{"formula": "Nb₄MnC₄", "sg": "I4/m", "xc": "DFT (r2SCAN)", "formation energy [eV per atom]": -0.54}
{"formula": "Sr3LaScN4", "sg": "P-1", "xc": "DFT (r2SCAN)", "volume [Å³ per atom]": 19.4}
{"formula": "AuIrO₂", "sg": "R3̄m", "xc": "hybrid DFT (HSE06)", "calculated band gap [eV]": 1.99}
{"formula": "(001) Ac₂O₂Se surface", "sg": "I4/mmm", "xc": "r2SCAN+rVV10", "surface energy [J/m²]": 0.94}
{"formula": "TiMo₆Se₈", "sg": "P1̄", "xc": "hybrid DFT (HSE06)", "calculated least direct gap [eV]": 0.45}
{"formula": "C14 Laves phase NbFe2", "sg": "P63/mmc", "xc": "DFT (r2SCAN)", "shear modulus [GPa]": 94, "Young's modulus [GPa]": 238}
{"formula": "CaLaMgNbO6", "sg": "P21", "xc": "r2SCAN+U", "calculated band gap [eV]": 4.19}
{"formula": "CuAg₂P", "sg": "Cmcm", "xc": "r2SCAN+rVV10", "net magnetic moment [μB per atom]": 0.00}
{"formula": "Co2MnAl", "sg": "Fm-3m", "case": "(210) surface", "xc": "DFT (r2SCAN)", "surface energy [J/m²]": 2.40}
{"formula": "BaOs2O6", "sg": "P4/mmm", "xc": "DFT (r2SCAN)", "volume [Å³ per atom]": 13.2}
{"formula": "NiSc₂SbO₆", "sg": "R3̄", "xc": "r2SCAN+U+rVV10", "calculated band gap [eV]": 2.39}
{"formula": "(110) chalcopyrite CdSnAs₂ surface", "xc": "r2SCAN+rVV10", "surface energy [J/m²]": 0.68}